Calculated properties

compound & symmetry & system & functional & remark & result \\
\hline
Ta2TiC3 & P-3m1 & neutral Ti vacancy, 48-atom cell & DFT (r2SCAN) & - & mean outward NN displacement Δr around the defect 0.069 Å; largest atomic shift in the host crystal 0.086 Å \\
MgZrN2 & I41/amd & (101) surface, 4.0 Å film & HISS & - & theoretical E$_g$ 3.34 eV \\
Bi1 Sb5 Te9 & P3m1 & Bi$_{\mathrm{Sb}}^{0}$ defect (site 1 of 5), 45-site supercell & SCAN0 & - & theoretical maximum gap around the Fermi energy 1.034 eV; theoretical electronic gap between occupied and empty levels 1.034 eV \\
Hf1 Se2 Ta1 Te2 & Cm & - & GAM & - & average DOS within approximately ±0.2 eV of the Fermi level 0.460 states/eV per atom \\
Cu1 Hf4 Zn1(101) surface & P4/mcc & 5.9 Å thin film & hybrid DFT (HSE06) & doubtful: it includes the strain energy of another functional's geometry & surface energy σ 1.86 J/m^2 \\
N1 Pd1 Ti2 & R$\bar{3}$m & Va$_{\mathrm{Pd}}^{0}$ defect, 28-atom host supercell, chemical potentials taken from the elemental phases & hybrid DFT (HSE06) & doubtful: it includes the strain energy of another functional's geometry & E$_f$ 3.10 eV \\
Te4 Ti1 Zr1 & P2/m & N$_{\mathrm{i}}^{0}$ defect, 48-site supercell & r2SCAN+D3(BJ) & - & average DOS within approximately ±0.4 eV of the Fermi level 0.311 states/eV per atom \\
Au1 Cr1 Se4 & P2/m & - & WC & - & largest local spin magnetic moment μ$_{spin}$ 3.082 μ_B \\